DFT results

elpasolite Cs2NaGdBr6 by r2SCAN+rVV10 shifted to the HSE06 gap => E_onset (direct absorption, α = 10/μm) 6.48 eV, direct-transition absorption coefficient α(589 nm) 0.00 per μm, ideal solar cell efficiency η (thickness L = 0.5 μm, direct absorption) 0.0 %
triclinic C14H26CdN2O14S2 (No. 2) by r2SCAN+rVV10 shifted to the HSE06 gap => n (λ = 589 nm, E at 19° to b) 1.55, principal refractive index at 589 nm (axis inclined 16° to c) 1.77, n(589 nm) at 28° from the a axis 2.07
La2ZnSnSe5 (Cmc21) by r2SCAN+rVV10 => normalized first moment of the occupied Sn 5s projected density of states about the VBM -5.49 eV, 5p-projected electron count per Sn site in the occupied bands 1.7, 4p-projected electron count per Se site in the occupied bands 4.7, normalized first moment of the occupied Se 4p projected density of states about the VBM -2.98 eV
CsInNbCl6 (C2/c) by r2SCAN+rVV10 => average QTAIM atomic volume of Cs 39.6 Å^3, average QTAIM atomic volume of In 32.6 Å^3, average QTAIM atomic volume of Nb 12.2 Å^3, average QTAIM atomic volume of Cl 32.1 Å^3
hexagonal Fe3Ir (No. 194) by r2SCAN => formation enthalpy 0.00 eV per atom
cubic ScHfCoRu (No. 216) by r2SCAN => interband imaginary permittivity ε″ at 0.5 eV 26, interband imaginary permittivity ε″ at 0.75 eV 34, interband imaginary permittivity ε″ at 1 eV 26, interband imaginary permittivity ε″ at 1.25 eV 21, interband imaginary permittivity ε″ at 1.5 eV 21, interband imaginary permittivity ε″ at 2 eV 17
CaMg3GeN4 (I41/a) by r2SCAN => formation enthalpy -0.90 eV per atom
monoclinic Ba4BiAsI2 (No. 10) by r2SCAN shifted to the HSE06 gap+SOC => refractive index along the b axis at 589 nm 2.73, principal refractive index at 589 nm (axis inclined 13° to c) 2.81, n(589 nm) at 32° from the a axis 2.88
MgAu2Zn (P4/mmm) by r2SCAN => V/N 16.5 Å³/atom
rhombohedral La2CoRu3 (No. 166) by r2SCAN (remark: elastically unstable) => mass density 9.62 g cm⁻³
monoclinic Fe2Pd8Zn (No. 12) by r2SCAN => formation enthalpy -0.22 eV per atom
Ti6CrRh5 (Cmmm) by r2SCAN => unscreened intraband plasma energy 4.02 eV, minimum unscreened plasma energy over polarizations 3.36 eV, lowest plasmon energy 10.57 eV, αs (opaque sample) 41 %, T_vis of a 10 nm film 18 %, hyperbolic spectral bandwidth Δ(ħω) 0.00 eV
triclinic Nb3VMn8 (No. 1) by r2SCAN => NN Mn–Mn separation 2.40 Å, nearest-neighbour bond length d(V–Mn) 2.78 Å, nearest-neighbour bond length d(Nb–Mn) 2.79 Å
α-sodium closo-dodecaborate by r2SCAN => hole effective mass at 7° from the normal to the ab plane 4.7 mₑ, hole effective mass along b 9.3 mₑ, hole effective mass at 7 degrees from the crystallographic a direction 14 mₑ
cubic BaSi2S5 (No. 227) by r2SCAN+SOC => r²SCAN energy gap with spin-orbit interaction 3.07 eV
Ba2YO3Br (P4/nmm) by HSE06 => calculated Eg (direct) 4.96 eV, calculated band gap with SOC 4.92 eV